compound	system	method	remark	¹¹⁵In nuclear quadrupole coupling constant (C_Q) [MHz]	asymmetry η$_{Q}$ of the quadrupole coupling tensor
amorphous InGaZnO_x (In/Ga/Zn molar ratio 3/1/1)	In atom (bonded to 5 O and 1 H; to 6 O without the defect; 1.85 Å from the defect) at an O vacancy with one H 4.0 Å away (charge -1; as H on metal; the missing O was bonded to 2 In and 2 Zn; the metals nearest to the vacant site are Ga at 1.6 Å, In at 1.6 Å, Zn at 2.1 Å, Ga at 3.2 Å and Zn at 3.4 Å)	r²SCAN	such values missed their lab check, which had only other elements; a learned potential made the glass; it may ionize in a larger cell; metals trap two of the electrons, and in HSE06 such forms are almost never as stable as charge +1	-135	0.73
amorphous In-Zn-O with In:Zn = 1:3	In atom (with a share of the trapped electrons; neighbours O at 2.13, 2.16 and 2.18 Å; nearest metal Zn at 2.53 Å; 2.2 Å from the defect) at an O vacancy holding one H (charge -1; as H on metal; the missing O was bonded to 2 In and 2 Zn; nearest metals Zn at 2.1 Å, In at 2.2 Å, In at 2.3 Å, Zn at 2.8 Å and Zn at 3.0 Å)	HSE06 on r2SCAN geometries	such values missed their lab check, which had only other elements; a learned potential made the glass; it may ionize in a larger cell; metals trap two of the electrons, and in HSE06 such forms are almost never as stable as charge +1	-422	0.41
amorphous In-Ga oxide (In:Ga = 3:1)	In atom (with a share of the trapped electrons; neighbours O at 2.12, 2.15, 2.18, 2.22 and 2.61 Å; nearest metal Ga at 2.61 Å; 3.73 Å from the defect) at interstitial H (charge -1; as a hydroxyl; nearest metals Ga at 2.3 Å, In at 2.4 Å, Ga at 2.6 Å, In at 2.6 Å and In at 3.4 Å)	HSE06 on r2SCAN geometries	such values missed their lab check, which had only other elements; a learned potential made the glass; it may ionize in a larger cell; metals trap two of the electrons, and in HSE06 such forms are almost never as stable as charge +1	310	0.86
amorphous In-Zn-O with In:Zn = 2:1	In atom (with a share of the trapped electrons; neighbours O at 2.13, 2.13, 2.15 and 2.53 Å; nearest metal In at 2.84 Å; 2.26 Å from the defect) at an O vacancy holding one H (charge -1; as H on metal; the missing O was bonded to 4 In; nearest metals In at 2.0 Å, In at 2.2 Å, In at 2.3 Å, In at 2.6 Å and Zn at 3.5 Å)	LAK on r2SCAN geometries	such values missed their lab check, which had only other elements; a learned potential made the glass; it may ionize in a larger cell; metals trap two of the electrons, and in HSE06 such forms are almost never as stable as charge +1; the sign means little, as η is near 1	-190	0.86